First-principles data

Si2N2O [Cmc21], Pd substituting for Si, 1 in 24
functional: SevenNet-0 (machine-learned potential)
substitution energy: 7.4 eV

Co4W2SiGe3 [Amm2]
functional: DFT-PBEsol
E_f: 0.1 eV per atom

VMo3Ga2C2 [P3m1]
functional: PET-MAD-S 1.6 (machine-learned potential)
elastic stiffness c44: 109.5 GPa
ν (Hill average): 0.288
longitudinal wave velocity of the polycrystalline aggregate: 5.932 km s⁻¹
shear sound speed (polycrystalline): 3.237 km s⁻¹
θD from the mean sound velocity: 458.2 K

scandium arsenide (Sc2As) [P4/nmm], (100) surface, 11.8 Å thin film
functional: DFT-r2SCAN
D(E) averaged from about 0.2 eV below to about 0.2 eV above EF: 1.014 states/eV per atom

strontium magnesium phosphide (SrMg5P4) [P-3m1], (11-20) surface, 6.3 Å thin film
functional: r2SCAN+D3(BJ)-ATM
surface energy: 1.1 J/m^2

Hf4C2SbAs [P-6m2], Ti_Hf defect (site 1 of 2), 1 out of 16
functional: BEEF-vdW
substitution energy: 0.3 eV

NbV3O10 [Pm]
functional: rVV10
shear sound speed (polycrystalline): 3.320 km s⁻¹
θD from the mean sound velocity: 470.0 K

(100) intermetallic Mg6RhAg surface [I4/mmm], 4.6 Å thin film
functional: DFT-HSE06
D(E) averaged from about 0.2 eV below to about 0.2 eV above EF: 0.541 states/eV per atom

Y8CTe3S3 [R-3m], H_i[0] defect, 30-atom simulation cell, with respect to the elemental phases
functional: MACE-MPA-0 (machine-learned potential)
E_form: -0.6 eV

(010) ordered Cd0.4Zn0.6S surface [Cm], 7.8 Å thin film
functional: WC
calculated min. direct gap: 2.034 eV

TiSnGe2O8 [Immm]
functional: WC
remark: doubtful: it includes the strain energy of another functional's geometry
ΔE_mix vs. Cmmm SnGeO4 and Cmmm TiGeO4: 19.31 meV per atom

(11-20) intermetallic CoCu3Al6 surface [P3m1], 8.1 Å thin film
functional: DFT-r2SCAN
surface energy: 1.5 J/m^2

tantalum vanadium boride (TaVB3) [Cmcm], v_V[0] defect, 50-atom simulation cell, with respect to the elemental phases
functional: DFT-r2SCAN
E_form: 3.6 eV

ordered Si0.5Ge2.5C2 [Cm]
functional: DFT-PBEsol
D(E) averaged from about 0.4 eV below to about 0.4 eV above EF: 0.093 states/eV per atom
ΔE_mix vs. Imm2 Ge3C2 and Imm2 Si3C2: -21.97 meV per atom

intermetallic HfPdCuIn [F-43m], Au_Pd defect, 1 out of 8
functional: HISS
D(E) averaged from about 0.4 eV below to about 0.4 eV above EF: 0.237 states/eV per atom

Nb4Ti2ZrHfGe4 [Amm2]
functional: DFT (LDA)
D(E) averaged from about 0.4 eV below to about 0.4 eV above EF: 0.568 states/eV per atom